First-principles data

According to PBEsol on HSE06 geometries, the F-Li pair (F_N–Li_Ga) in GaN (charge +1, spin 1/2, about Cs symmetry) has a total fluorine spin population of 0.00 electrons, a total gallium spin population of 0.00 electrons, a total lithium spin population of 0.02 electrons and a total nitrogen spin population of 0.97 electrons.

At the DD-PBE0 on HSE06 geometries level, the F-F pair (F_O–F_O) in ordered Hf0.5Zr0.5O2 (space group Pc, no. 7) (polar orthorhombic phase, Hf and Zr in alternate (001) planes, charge -1, spin 1/2, on the O site with 1 Hf and 2 Zr at a mean 2.11 Å and the O site with 1 Hf and 2 Zr at a mean 2.11 Å, about C1 symmetry) (remark: this charge is never the stable one) shows a total fluorine spin population of 0.10 electrons, a total hafnium spin population of 0.07 electrons, a total oxygen spin population of 0.21 electrons and a total zirconium spin population of 0.61 electrons.

At the DD-PBE0 on HSE06 geometries level, the Te-F pair (Te_Si–F_i) in Si (charge 0, spin 1/2, about C3v symmetry) (remark: the cell is far too small for this state; sensitive to the k-mesh) shows a total fluorine spin population of 0.00 electrons, a total silicon spin population of 0.96 electrons and a total tellurium spin population of 0.03 electrons.

According to r2SCAN on HSE06 geometries, the Mo-F pair (Mo_In–F_i) in bixbyite In2O3 (charge +1, spin 1/2, on the In site with 6 O at a mean 2.19 Å, about C1 symmetry) has a total fluorine spin population of 0.02 electrons, a total indium spin population of 0.04 electrons, a total molybdenum spin population of 0.81 electrons and a total oxygen spin population of 0.13 electrons.